Simulation summary

When 413 MAX phase Ti4AlN3 ((0001)-plane biaxial strain: +2.4%) is calculated with GGA-PBEsol, the strain normal to the (0001) plane is -1.359 %.